Simulation summary

r²SCAN predicts that the (11-20) surface of SnGeSi [P3m1] (6.2 Å film, hydrogen-capped) has an ionization energy of 4.83 eV.

GGA-PBE predicts that the NaAlAsI (110) surface [Fmmm, orthorhombic] (d$_{slab}$ = 14.7 Å) has an ionization energy of 4.26 eV.

WC gives the α-cristobalite SiO$_{2}$ (001) surface (d$_{slab}$ = 8.8 Å) an ionization energy of 8.08 eV. In the lab, SiO2 (amorphous) shows an ionisation energy of 9.4 eV.

PBE+D3(BJ) predicts that the (110) surface of zinc-blende AlP [F-43m] (5.8 Å film) has an ionization energy of 5.59 eV.

GGA-PBE predicts that the GaAl$_{5}$N$_{6}$ (10$\bar{1}$0) surface [P31m, trigonal] (d$_{slab}$ = 9.4 Å) has an ionization energy of 5.83 eV.

PBE0@PBE predicts that a freestanding sheet of In$_{5}$GaSe$_{6}$ (remark: doubtful) has an ionization energy of 6.68 eV.

LDA predicts that a freestanding sheet of LaYGeI$_{2}$ [R3m, rhombohedral] (number of layers: 2) (remark: doubtful: the smearing may have much effect on the result) has an ionization energy of 4.74 eV.

GGA-PBEsol predicts that a freestanding sheet of PbS has an ionization energy of 4.27 eV.